DFT results

Compound & System & Theory & Remark & Γ-point frequency of the lowest optical branch [cm-1] \\
\hline
NbOCl$_{3}$ as a crystalline solid & chain structure, P$\bar{4}$21m, Z = 4 (primitive cell) & rev-vdW-DF2 & the crystal's vibrations may need more k-points & 23 \\
BBr$_{3}$ as a crystalline solid & crystalline molecular solid, P63/m symmetry, primitive-cell Z = 2 & rev-vdW-DF2 & the crystal's vibrations may need more k-points & 28 \\
solid Ir4F20 & molecular crystal, space group P21/c, 2 formula units per primitive cell, hypothetical packing copied from the Rh analogue & rev-vdW-DF2 & the crystal's vibrations may need more k-points & 29 \\
solid W2Cl10 & molecular crystal, space group P-1, 1 formula unit per primitive cell, hypothetical packing copied from the Mo analogue & rev-vdW-DF2 & the crystal's vibrations may need more k-points; the crystal's electronic state is unsure & 42 \\
Mo$_{2}$Cl$_{10}$ as a crystalline solid & Pnma molecular crystal, 4 f.u. per primitive cell & rev-vdW-DF2 & the crystal's vibrations may need more k-points; the crystal's electronic state is unsure & 23 \\